DFT results

* LiLa₂VO₆ in P1̄, valence-band holes: r²SCAN + spin-orbit coupling thermopower at 600 K for a doping level of 1e+18 cm⁻³ 793 μV K⁻¹, thermopower at 600 K for a doping level of 1e+19 cm⁻³ 594 μV K⁻¹, thermopower at 600 K for a doping level of 1e+20 cm⁻³ 396 μV K⁻¹, thermopower at 600 K for a doping level of 1e+21 cm⁻³ 199 μV K⁻¹
* Sr₃B₂N₄ in Pm3̄m: HSE06 electronic contribution to the dielectric constant 3.75, optical refractive index 1.94, Δn 0.000, below-gap reflectance 0.102, electronic polarizability 16.9 Å³ per formula unit
* NaCrSe2 in R-3m: r2SCAN calculated minimum direct band gap 1.48 eV
* MgZn2S3 in Cmc21: r2SCAN index of refraction for a-polarized light 2.175, n (E ∥ b) 2.175, n_c 2.200
* NiCrTiS₄ in Imma, at 600 K: r2SCAN (remark: metallic, and in good metals electrons carry most of the heat; the lattice part leaves out scattering by electrons, so may be too high) phonon thermal conductivity in the a direction inside one 100 nm grain 2.2 W/m·K, lattice thermal conductivity along the b axis within a single 100 nm grain 2.6 W/m·K, c-axis lattice thermal conductivity of a single 100 nm grain 1.8 W/m·K
* Hf₅Te₄ in I4/m, at 300 K: r2SCAN (remark: metallic, and in good metals electrons carry most of the heat; the lattice part leaves out scattering by electrons, so may be too high) κ_e at room temperature (Wiedemann–Franz, PBEsol) 12 W/m·K, κ_lat (a axis) 3.0 W/m·K, lattice thermal conductivity along the b axis 3.0 W/m·K, lattice thermal conductivity κ_l in the c direction 4.7 W/m·K
* Mg₂Cd₃Se₅ in I4̄m2, electron carriers: HSE06 + spin-orbit coupling maximum power factor divided by relaxation time at room temperature 1.6 ×10¹⁰ W/(m K² s), maximum power factor divided by relaxation time at 600 K 4.4 ×10¹⁰ W/(m K² s), maximum power factor divided by relaxation time at 900 K 7.8 ×10¹⁰ W/(m K² s)
* alpha-Zn₂V₂O₇, electron carriers: r²SCAN + spin-orbit coupling thermopower at 900 K for a doping level of 1e+18 cm⁻³ -781 μV K⁻¹, thermopower at 900 K for a doping level of 1e+19 cm⁻³ -583 μV K⁻¹, thermopower at 900 K for a doping level of 1e+20 cm⁻³ -384 μV K⁻¹, thermopower at 900 K for a doping level of 1e+21 cm⁻³ -185 μV K⁻¹
* ZnCoSnO4 in Imma, at 600 K: r²SCAN+U median MFP of heat-carrying phonons 73 nm, median group velocity of heat-carrying phonons 3.3 km/s, median heat-carrier lifetime 19 ps
* Nb₂Co₂AlSb in I4̄2d: r2SCAN average self-force constant of Nb 226 N/m, average self-force constant of Co 205 N/m, average self-force constant of Al 156 N/m, average self-force constant of Sb 230 N/m
* Mg₃ReH₇ in P6₃/mmc: r2SCAN NN Re–H separation 1.75 Å, NN Mg–H separation 1.91 Å
* LiTiO(PO4) in Pnma, holes: r²SCAN + spin-orbit coupling thermopower at room temperature for a doping level of 1e+18 cm⁻³ 694 μV K⁻¹, thermopower at room temperature for a doping level of 1e+19 cm⁻³ 496 μV K⁻¹, thermopower at room temperature for a doping level of 1e+20 cm⁻³ 300 μV K⁻¹, thermopower at room temperature for a doping level of 1e+21 cm⁻³ 119 μV K⁻¹